Calculated properties

## LaAu11Al (space group C2/m)
r2SCAN meta-GGA results
reflectance (λ = 450 nm): 49 %
reflectance (λ = 550 nm): 65 %
reflectance (λ = 633 nm): 68 %
reflectance (λ = 650 nm): 68 %

## Sr₂LaPt₉ (space group No. 166)
r2SCAN meta-GGA results
reflectance (λ = 450 nm): 55 %
reflectance (λ = 550 nm): 59 %
reflectance (λ = 633 nm): 62 %
reflectance (λ = 650 nm): 62 %

## LaAuZn (space group No. 194)
r2SCAN meta-GGA results
reflectance (λ = 450 nm): 48 %
reflectance (λ = 550 nm): 62 %
reflectance (λ = 633 nm): 69 %
reflectance (λ = 650 nm): 71 %

## La2Pd3GeSi4 (space group P-4m2)
r2SCAN meta-GGA results
reflectance (λ = 450 nm): 50 %
reflectance (λ = 550 nm): 51 %
reflectance (λ = 633 nm): 54 %
reflectance (λ = 650 nm): 54 %

## La₃Mg₃PtAu₂ (space group No. 189)
r2SCAN meta-GGA results
reflectance (λ = 450 nm): 53 %
reflectance (λ = 550 nm): 60 %
reflectance (λ = 633 nm): 63 %
reflectance (λ = 650 nm): 64 %

## Y4ScIn5 (space group P4/mmm)
r2SCAN meta-GGA results
reflectance (λ = 450 nm): 60 %
reflectance (λ = 550 nm): 58 %
reflectance (λ = 633 nm): 60 %
reflectance (λ = 650 nm): 60 %

## La₂Au₃ZnIn₄ (space group No. 115)
r2SCAN meta-GGA results
reflectance (λ = 450 nm): 47 %
reflectance (λ = 550 nm): 50 %
reflectance (λ = 633 nm): 57 %
reflectance (λ = 650 nm): 58 %

## ScCo₂B₂ (space group No. 139)
r2SCAN meta-GGA results
reflectance (λ = 450 nm): 52 %
reflectance (λ = 550 nm): 51 %
reflectance (λ = 633 nm): 54 %
reflectance (λ = 650 nm): 54 %

## Pd₇Ge₂Sb (space group No. 139)
r2SCAN meta-GGA results
reflectance (λ = 450 nm): 51 %
reflectance (λ = 550 nm): 59 %
reflectance (λ = 633 nm): 56 %
reflectance (λ = 650 nm): 56 %

## PtCu₅Au₄ (space group No. 123)
r2SCAN meta-GGA results
reflectance (λ = 450 nm): 54 %
reflectance (λ = 550 nm): 63 %
reflectance (λ = 633 nm): 65 %
reflectance (λ = 650 nm): 67 %

## Sc₆Rh₅Zn (space group No. 71)
r2SCAN meta-GGA results
reflectance (λ = 450 nm): 31 %
reflectance (λ = 550 nm): 42 %
reflectance (λ = 633 nm): 54 %
reflectance (λ = 650 nm): 57 %

## Ba5In3Ga2Sn (space group P-6m2)
r2SCAN meta-GGA results
reflectance (λ = 450 nm): 49 %
reflectance (λ = 550 nm): 52 %
reflectance (λ = 633 nm): 54 %
reflectance (λ = 650 nm): 55 %

## CaLa₂Pt₂ (space group No. 127)
r2SCAN meta-GGA results
reflectance (λ = 450 nm): 38 %
reflectance (λ = 550 nm): 41 %
reflectance (λ = 633 nm): 55 %
reflectance (λ = 650 nm): 58 %

## Y₃Pt₂ (space group No. 127)
r2SCAN meta-GGA results
reflectance (λ = 450 nm): 44 %
reflectance (λ = 550 nm): 54 %
reflectance (λ = 633 nm): 58 %
reflectance (λ = 650 nm): 59 %

## ScAuGa₅ (space group No. 123)
r2SCAN meta-GGA results
reflectance (λ = 450 nm): 64 %
reflectance (λ = 550 nm): 64 %
reflectance (λ = 633 nm): 65 %
reflectance (λ = 650 nm): 66 %

## LaY3Bi4 (space group Cmmm)
r²SCAN+rVV10 results
reflectance (λ = 450 nm): 41 %
reflectance (λ = 550 nm): 40 %
reflectance (λ = 633 nm): 41 %
reflectance (λ = 650 nm): 40 %

## Co23B6 (space group Fm-3m)
r2SCAN meta-GGA results
reflectance (λ = 450 nm): 57 %
reflectance (λ = 550 nm): 61 %
reflectance (λ = 633 nm): 61 %
reflectance (λ = 650 nm): 61 %

## ThCr2Si2-type TlCo₂S₂
r2SCAN meta-GGA results
reflectance (λ = 450 nm): 30 %
reflectance (λ = 550 nm): 43 %
reflectance (λ = 633 nm): 40 %
reflectance (λ = 650 nm): 38 %

## LaSc₂Rh (space group No. 123)
r2SCAN meta-GGA results
reflectance (λ = 450 nm): 57 %
reflectance (λ = 550 nm): 62 %
reflectance (λ = 633 nm): 61 %
reflectance (λ = 650 nm): 61 %

## ReAl₆ (space group No. 63)
r2SCAN meta-GGA results
reflectance (λ = 450 nm): 55 %
reflectance (λ = 550 nm): 54 %
reflectance (λ = 633 nm): 55 %
reflectance (λ = 650 nm): 55 %

## Pd₇Cu₂ (space group No. 162)
r2SCAN meta-GGA results
reflectance (λ = 450 nm): 64 %
reflectance (λ = 550 nm): 67 %
reflectance (λ = 633 nm): 70 %
reflectance (λ = 650 nm): 71 %

## Sr₂MgZn₃In₄ (space group No. 115)
r2SCAN meta-GGA results
reflectance (λ = 450 nm): 57 %
reflectance (λ = 550 nm): 56 %
reflectance (λ = 633 nm): 59 %
reflectance (λ = 650 nm): 58 %

## ThNi₂Al₃ (space group No. 191)
r2SCAN meta-GGA results
reflectance (λ = 450 nm): 44 %
reflectance (λ = 550 nm): 53 %
reflectance (λ = 633 nm): 57 %
reflectance (λ = 650 nm): 56 %

## ScPd₄Ga₃ (space group No. 166)
r2SCAN meta-GGA results
reflectance (λ = 450 nm): 44 %
reflectance (λ = 550 nm): 49 %
reflectance (λ = 633 nm): 49 %
reflectance (λ = 650 nm): 49 %